{"compound": "Ag₂PbBi", "space_group": "#187", "method": "DFT (r2SCAN)", "V/N [Å³/atom]": 26}
{"compound": "Sc₄TaV₃Ir₈Sb₈", "space_group": "#81", "method": "DFT (r2SCAN)", "V/N [Å³/atom]": 20}